compound, symmetry, method, result
Cu3TaSe2S2, "F-43m, No. 216", r2SCAN meta-GGA, formation enthalpy -0.66 eV per atom
Pt3Ga2Si4, "P4/mbm, No. 127", r2SCAN meta-GGA, net spin moment 0.00 μB per atom
ScTa24As16S16, "Pm, No. 6", r2SCAN meta-GGA, K0 86 GPa
Y2ThNi2, C2/m, r2SCAN meta-GGA, theoretical density 7.47 g/cc; decomposition energy ΔEd (compound minus competing phases) 4 meV/atom; cohesive energy Ec 5.02 eV per atom; total density of states (TDOS) at EF 0.74 per eV per atom
(331) Ta2ReCo surface, "Fm-3m, No. 225", r2SCAN meta-GGA, WF 4.24 eV
Li3AgZn2Ge2O8, "P-4, No. 81", "the study of doping limits (r2SCAN, against HSE06's band edges)", p-type doping limit above the VBM 1.07 eV; n-type Fermi-level limit below EC 1.23 eV; minimum of the electron and hole doping limits 1.07 eV
Ti2TaO2N, Amm2, DFT (PBEsol), theoretical E_gap 0.00 eV
BiSiS3, "R-3, No. 148", rev-vdW-DF2, theoretical density 4.56 g/cc